Crystal  Symmetry  System  Method  Mean electron mass [electron masses]
tetragonal MgAg2ZrSe4  I-4  on the lattice of MgAg2TiSe4  AM05  1.23
SrSiCl6  Fm-3m  -  LDA  0.43
tetragonal Li10Zn4O9  P42/nmc  -  r2SCAN+D3(BJ)-ATM  0.53
rhombohedral KInBr3  R3  -  LDA  0.40
orthorhombic C4H11NO2Se  Pmn21  -  rVV10  1.02
tetragonal Sr2TeSe2  I4/mmm  -  r2SCAN  0.31
HfSn2SSe5  P3m1  -  LDA  0.38
S  P3221  -  OFR2  0.94